Calculated properties

Task: estimate the r2SCAN result for Ni2RhPd in I4/mmm.
Answer: CIELAB lightness 88, CIELAB red-green coordinate a* -1, CIELAB b* 3 and CIELAB chroma 3

Q: What does r2SCAN give for Rh3PdGe2 in Pmc21?
A: The CIELAB lightness is 79, the CIELAB red-green coordinate a* is 0.00, the CIELAB b* is 4 and the CIELAB chroma is 4.

Task: estimate the r2SCAN result for CoGa2 in I4/mmm.
Answer: CIELAB lightness 75, CIELAB red-green coordinate a* 0.00, CIELAB b* 7 and CIELAB chroma 7

Task: estimate the r2SCAN result for LaAg4Al in Cmmm.
Answer: CIELAB lightness 82, CIELAB red-green coordinate a* 1, CIELAB b* 15 and CIELAB chroma 15

Q: What does r2SCAN give for MoIr2 in Cmcm?
A: The CIELAB lightness is 83, the CIELAB red-green coordinate a* is -1, the CIELAB b* is -1 and the CIELAB chroma is 1.

Task: estimate the r2SCAN result for Ca8NiAu2 in C2/m.
Answer: CIELAB lightness 85, CIELAB red-green coordinate a* -1, CIELAB b* 2 and CIELAB chroma 2

Task: estimate the r2SCAN result for Cr2Ir3Zn in P4/mmm.
Answer: CIELAB lightness 83, CIELAB red-green coordinate a* 1, CIELAB b* 3 and CIELAB chroma 3

Task: estimate the r2SCAN result for Y5Cu2Sb in I4/mcm.
Answer: CIELAB lightness 74, CIELAB red-green coordinate a* 5, CIELAB b* 14 and CIELAB chroma 15

Q: What does r2SCAN give for LaRh2As2 in I4/mmm?
A: The CIELAB lightness is 77, the CIELAB red-green coordinate a* is -1, the CIELAB b* is 5 and the CIELAB chroma is 5.

Task: estimate the r²SCAN+rVV10 result for Zr2Te3 in C2/m.
Answer: CIELAB lightness 62, CIELAB red-green coordinate a* 5, CIELAB b* 3 and CIELAB chroma 6

Task: estimate the r2SCAN result for La4AuAl in P21/m.
Answer: CIELAB lightness 84, CIELAB red-green coordinate a* -1, CIELAB b* 4 and CIELAB chroma 5

Task: estimate the r2SCAN result for La2PdPt3Sn4 in P-4m2.
Answer: CIELAB lightness 76, CIELAB red-green coordinate a* -3, CIELAB b* 15 and CIELAB chroma 15